| compound | system | theory | remark | core-level O 1s binding energy (from the vacuum level of the adsorbate-free surface, calibrated to one measured line) [eV] |
|---|---|---|---|---|
| bare hexagonal La2O3(0001) | O atom (in OH; bonded to H, and to 3 La of the surface; donating an H bond to O) of reacted H2O2 (split into 2 × OH (on La)), coverage 0.83 per nm² | HSE06 ΔSCF on r2SCAN+rVV10 geometries | its lab check passed, but had no case like this; other products may be lower; a little less sure, as it converged slowly | 535.13 |